Simulation summary

the second intermediate along the pathway by which HF breaks the Ge–O bond of GeCl2(OH)-OGeH3 (a cluster representing GeO2) in water (3 further explicit waters, etchant at 1 mol/L, associative path; at this point: adduct) was studied in ωB97M-V/SMD//B3LYP-D4, where its Ge-O Wiberg bond order (bond to the leaving group) equals 0.46, its intrinsic atomic orbital partial charge on the central germanium atom equals 1.47 e, its intrinsic atomic orbital (IAO) charge of the departing oxygen equals -0.79 e and its WBI of the newly formed Ge–F bond equals 0.52.